Calculated properties

According to r2SCAN, Al2MgSe4 in I-4 has a cell parameter a of 5.770 Å and a length of lattice vector c of 10.75 Å.
According to PBEsol, V2CSn MAX phase(11-20) (6.2 Å film) has a specific surface energy of 2.3 J/m2.
According to rMS-RPBEl, RhIrTa(10-10) in P6_3/mmc (3.8 Å film) has an electron work function of 4.0 eV.
At the PBEsol level, Bi_Ni in A15 NiV3 (1 in 8) shows a substitutional energy of 2.2 eV.
At the revTPSS level, Ti4C3Sb in P6_3/mmc shows a N(E) within ~0.4 eV of EF of 0.414 states/eV per atom.
According to HSE06, Ba5SeS3Te in Imm2 has an average volume per atom of 36 Å^3/atom.
According to HSE06, monoclinic gadolinium orthoniobate(110) (9.6 Å film) has a largest atomic spin magnetic moment of 6.939 μ_B.
At the r2SCAN+rVV10+SOC level, Ba_Sr in PdCoSr2N in P4/mmm (1 in 12) shows a N(E) within ~0.4 eV of EF of 0.430 states/eV per atom.